Simulation summary

clean (101)-oriented anatase-type TiO₂ surface, surface Ti atom (bonded to 5 O, and to O of the adsorbate; 0.9 Å below the adsorbate-free surface's top heavy atom; one of 2 alike) beside intact adsorbed Mo(CO)6, adsorbed at a surface density of 0.86 × 10¹⁴ per cm² by HSE06 ΔSCF on r2SCAN+rVV10 geometries (remark: its lab check passed, but had no case like this; less sure, as electrons probably drifted into a level that the hole pulls down; less sure for a transition metal in a compound) → Ti 2p3/2 binding energy shift relative to the substrate peak -0.17 eV
clean TiN(100) slab, surface Ti atom (bonded to H and 5 N; level with the adsorbate-free surface's top heavy atom) beside the adsorbed product of the step H2O → OH* + H* (H2O dissociates at a bond to H), adsorbed at a surface density of 0.86 × 10¹⁴ per cm² by RPBE ΔSCF on r2SCAN+rVV10 geometries (remark: its lab check passed, but had no case like this; the product may have lower forms) → Ti 2p3/2 binding energy shift relative to the substrate peak 0.16 eV
clean C54-TiSi₂(001) slab, surface Ti atom (bonded to 7 Si, and to N and Ti of the adsorbate; 0.2 Å above the adsorbate-free surface's top heavy atom) beside reacted Ti(NEtMe)4 (split into C9H24N3Ti (on Si and Ti) and C3H8N (on Ti)), adsorbed at a surface density of 0.64 × 10¹⁴ per cm² by PBEsol ΔSCF on r2SCAN+rVV10 geometries (remark: its lab check passed, but had no case like this; the thin slab distorts; the surface is metastable, as it has a lower form; other products may be lower) → Ti 2p3/2 binding energy shift relative to the substrate peak 0.78 eV